First-principles data

- monoclinic ordered SiSe1.5S0.5 (space group C2): HSE06 hybrid DFT (remark: doubtful: it includes the strain energy of another functional's geometry) ΔH_mix relative to SiS2 (I-42d) and SiSe2 (I-42d) 5.069 meV per atom